{"compound": "Sr-doped monoclinic Hf₀.₂₅Zr₀.₇₅O₂ (P21/c) with Sr on 3.12% of cation sites and charge-compensating vacancies on 1.56% of O sites", "system": "unstressed, disorder represented by a single Zr₂₄Hf₇SrO₆₃ quasirandom cell", "method": "r2SCAN+rVV10", "⟨ε^S⟩, static relative permittivity": 19.3, "minimum principal static dielectric constant (clamped, constant strain)": 15.9, "intermediate principal static dielectric constant at constant strain": 20.3, "largest principal static relative permittivity ε^S": 21.6}
{"compound": "H transfer from EtCp* to the Rh(211) surface to form cyclo[C(CHCH₃)CHCHCHCH]* and H*", "method": "RPBE//rev-vdW-DF2", "remark": "not checked against measurements", "reaction energy E_rxn, non-interacting separate adsorbates [eV]": -0.02}
{"compound": "fluorinated α-Al2O3(0001), with 10.2 F per nm²", "system": "reaction Al(HCOO)* + 2 F* → Al vacancy + AlF2(HCOO)(g) at a top Al atom (originally bonded to 3 F and 3 O), in a rebuilt form of the surface, 1.37 nm² cell", "method": "HSE06-D3(BJ)//r2SCAN+rVV10", "remark": "not checked against measurements; the starting site has a lower form; the surface has many rebuilt forms, and lower ones may exist", "E_des of the etch product [eV]": 5.07}
{"compound": "monoclinic hafnium oxide", "space_group": "P2₁/c", "system": "titanium interstitial (Tiᵢ), spin state with total moment 0 μB for defect charge +4 and 1 μB for defect charge +3", "method": "r2SCAN", "remark": "the host also self-traps holes; such energies were too low in their lab check", "vertical optical emission energy, defect to valence band, charge +3 before capture [eV]": 0.39, "Franck-Condon photoionization energy for hole release from charge +4 [eV]": 2.77}
{"compound": "water-solvated C₂H₈O₇P₂", "system": "singlet, closed by a hydrogen bond from an acidic OH to another of its oxygens, protonated at alcohol O and phosphoryl O ×4; ligand, in any protonation state: 1-hydroxyethane-1,1-diphosphonate", "method": "ωB97M-V/SMD//B3LYP-D4 with no outer waters", "charge of the most negative donor atom in the intrinsic atomic orbital basis [e]": -1.05, "charge of the most positive hydrogen atom in the intrinsic atomic orbital basis [e]": 0.451}
{"compound": "α-quartz SiO2", "space_group": "P3221", "system": "P on Si's site", "method": "r2SCAN with HSE06 band edges", "remark": "the host's gap may be too narrow; this method missed its lab check", "(+/−) thermodynamic transition level above the valence band edge [eV]": 5.92, "(+/−) thermodynamic transition level below the conduction band edge [eV]": 1.87}
{"compound": "bare (0001) face of cobalt", "system": "reaction Ru(EtCp)2 → C14H17Ru* + H* (by C-H scission; Ru(EtCp)2 = bis(ethylcyclopentadienyl)ruthenium) at a full inhibitor layer of (dimethylamino)trimethylsilane (bound by SiMe3(NMe2) → SiC5H14N* + ½ H2; 2.0 per nm²), less one molecule per cell,, lateral cell area 1.47 nm², under 10 Pa of gas", "method": "transition-state theory on rev-vdW-DF2//r2SCAN+rVV10", "remark": "not checked against measurements; the top may be a constrained point on the way into the layer; with estimated vibrations", "decadic logarithm of the rate coefficient in s⁻¹ for reaction out of the adsorbed state at 250 °C": 4.7}
{"compound": "Ne–Os pair (neutral atoms, isolated)", "system": "lowest electronic state obtained, classical binary collision, repulsive part of the potential only, energy in the centre-of-mass frame", "method": "scalar-relativistic PBE0", "remark": "not checked against measurements", "elastic momentum-transfer cross section Qm at 100 eV [Å²]": 3.33, "elastic momentum-transfer cross section Qm at 300 eV [Å²]": 2.00, "elastic momentum-transfer cross section Qm at 1000 eV [Å²]": 1.05, "elastic momentum-transfer cross section Qm at 3000 eV [Å²]": 0.526}
{"compound": "monoclinic (P21/c) Hf0.5Zr0.5O2 with Sc on 6.25% of the cation sites and compensating vacancies on 1.56% of the O sites", "system": "clamped to the polar phase's (001) plane at -3% biaxial strain, in its own lowest orientation, one quasi-random Hf15Zr15Sc2O63 cell", "method": "LDA", "remark": "not checked against measurements", "relative energy (polar Pca2_1 film = 0) [meV per formula unit]": -29.9}
{"compound": "tetragonal P42/nmc phase of ZrO₂ with 3.12% of the O sublattice left vacant without charge compensation", "system": "epitaxially matched to polar-phase (001) at 0% in-plane biaxial strain, oriented to minimize its own energy, Zr₃₂O₆₂ cell", "method": "PBEsol", "remark": "not checked against measurements", "pseudocubic lattice parameter, shortest axis [angstrom]": 5.052, "intermediate edge length of the pseudocubic cell [angstrom]": 5.055, "long-axis lattice parameter of the pseudocubic cell [angstrom]": 5.254}
{"compound": "(110)-oriented rock-salt MgO/BeO superlattice", "system": "3 and 1 cation planes in turn, stress-free, space group Pm, pseudocubic axes a ≤ b", "method": "LDA", "remark": "not checked against measurements", "avg. Mg polar shift ∥ a [angstrom]": 0.029, "average polar displacement of Mg along b [angstrom]": 0.029, "average c-axis polar displacement of magnesium atoms [angstrom]": 0.113, "point-charge polarization with formal ionic charges [μC/cm2]": 53.3}
{"compound": "gaseous Ru(allyl)2(CO)2⁻", "system": "doublet, rearranged, anion of: bis(allyl)dicarbonylruthenium", "method": "ωB97X-D3(BJ)", "closest Ru-C distance [angstrom]": 1.857}
{"compound": "Cu (copper)", "space_group": "Fm3̄m", "system": "unsupported 1.07-nm-thick nanosheet with (100) faces, made, 6 layers of atoms, upper face decorated with ordered hydrogen adatoms at an areal density of 7.8 nm⁻²", "method": "r2SCAN", "Fermi-level DOS normalized per conductor atom [states/(eV atom)]": 0.277}
{"compound": "gas-phase dissociative electron attachment e⁻ + BMe2(SiCl3) → BMe(SiCl3) + CH3⁻", "method": "PBE0-D3(BJ)//ωB97X-D3(BJ)", "remark": "not checked against measurements", "thermochemical threshold Eth(0 K) [eV]": 4.33}
{"compound": "InGaZnO₄ (IGZO)", "space_group": "P2/m", "system": "oxygen vacancy defect (VO), Ga and Zn ordered in rows, charge +2, on the O site with 1 Ga at 1.94 Å and 3 In at 2.21 to 2.23 Å, atom: In with 5 O at 2.10 to 2.21 Å, 2.4 Å from the defect", "method": "r2SCAN", "ground-state partial charge on indium from Bader analysis [e]": 1.87, "In Bader charge variation ΔQ with respect to the perfect lattice [e]": -0.07}
{"compound": "Mg–Lu pair (neutral atoms, isolated)", "system": "lowest potential curve found, separated-atom asymptote set to zero", "method": "scalar-relativistic ωB97M-V", "remark": "not checked against measurements", "interaction energy ΔE_int at 2 Å [eV]": 4.206, "interaction energy ΔE_int at 2.2 Å [eV]": 2.570, "interaction energy ΔE_int at 2.4 Å [eV]": 1.306, "interaction energy ΔE_int at 2.6 Å [eV]": 0.523, "interaction energy ΔE_int at 2.8 Å [eV]": 0.100, "interaction energy ΔE_int at 3 Å [eV]": -0.105}